## cassiterite (SnO2), C_O defect, charge +4, atom: Sn with 5 O at 1.99 to 2.36 Å and 1 C at 2.35 Å, 2.1 Å from the defect
r2SCAN ΔSCF results
remark: such values missed their lab check, which had only other elements; metastable, as the same atoms form a lower defect; a lower, rearranged state exists
Sn 3d BE shift vs. pristine crystal: 1.48 eV
initial-state Sn 3d binding-energy shift with respect to the pristine crystal: 1.73 eV
final-state term of the Sn 3d CLS (referenced to the defect-free bulk): -0.25 eV

## Si, (Zn_Si + Sn_Si) complex, charge -2, atom: Sn with 1 Zn at 2.52 Å and 3 Si at 2.54 Å, part of the defect
r2SCAN ΔSCF results
remark: such values missed their lab check, which had only other elements; one k-point can split like atoms by about 0.3 eV
Sn 3d BE shift referenced to the tin-on-silicon defect with charge 0: -1.19 eV
Sn 3d initial-state CLS vs. Sn_Si (q = 0): -1.14 eV
final-state component of the Sn 3d CLS (vs. Sn_Si with q = 0): -0.05 eV

## alpha-quartz SiO2, (Sn_Si + Mg_Si) complex, charge -2, atom: Sn with 4 O at 1.87 to 1.96 Å, part of the defect
PBEsol ΔSCF on r2SCAN geometries results
remark: such values missed their lab check, which had only other elements
Sn 3d BE shift referenced to the tin-on-silicon defect with charge 0: -2.34 eV

## InGaZnO4 (P2/m, no. 10), (V_In + Sn_In) complex, Ga and Zn ordered in rows, charge -2, on the In site with 6 O at 2.15 to 2.21 Å and the In site with 6 O at 2.17 to 2.23 Å, atom: Sn with 6 O at 1.99 to 2.19 Å, part of the defect
HSE06 ΔSCF on r2SCAN geometries results
remark: such values missed their lab check, which had only other elements
Sn 3d BE shift referenced to the tin-on-gallium defect with charge +1: -1.49 eV

## monoclinic HfO2, (Sn_Hf + Si_Hf) complex, charge -2, atom: Sn with 7 O at 2.12 to 2.56 Å, part of the defect
PBEsol ΔSCF on r2SCAN geometries results
remark: such values missed their lab check, which had only other elements
Sn 3d BE shift referenced to the tin-on-hafnium defect with charge 0: -1.65 eV

## α-SnO (P4/nmm, no. 129), N_O defect, charge -1, atom: Sn with 1 N at 2.17 Å and 3 O at 2.27 to 2.28 Å, 2.2 Å from the defect
HSE06 ΔSCF on r2SCAN geometries results
remark: such values missed their lab check, which had only other elements
Sn 3d BE shift vs. pristine crystal: -0.53 eV